Task: estimate the r2SCAN+rVV10 result for PbLu2Te4 [C2/m].
Answer: net magnetic moment μ 0.00 Bohr magnetons per atom

Task: estimate the DFT-r2SCAN result for Tl2CuBrF3 [Aea2] (remark: the magnetic order is undecided).
Answer: net magnetic moment μ 0.00 Bohr magnetons per atom

Task: estimate the DFT-r2SCAN result for Th3Ge2Se2 [I2_13].
Answer: atomic volume 25.5 Å³/atom

Task: estimate the DFT-PBE result for hexagonal Laves phase TaCr2.
Answer: theoretical density 11.34 g/cm^3, E_compound − E_competing phases 10 meV/atom, E_coh 5.57 eV/atom and density of states at the Fermi level 0.86 per eV per atom
Measurements on it find a density of 11.2 g/cm³ (C14).

Task: estimate the r2SCAN+rVV10 result for Tl4OBr2 [C2/m].
Answer: atomic volume 28.2 Å³/atom

Task: estimate the r2SCAN+U+rVV10 result for FeMoCl6 [P2].
Answer: max. atomic moment 4.03 μ_B, magnetization 0.13 T and energy gain of the FM state over the most stable alternative spin configuration -77.6 meV per magnetic atom

Q: What does DFT-r2SCAN give for NaBeH3 [Pnma]?
A: The theoretical density is 1.14 g/cm^3, the E_compound − E_competing phases is -12 meV/atom and the E_coh is 2.63 eV/atom.

Q: What does r2SCAN0 give for monoclinic Li2ZrO3 [C2/c]?
A: The atomic volume is 10.0 Å³/atom.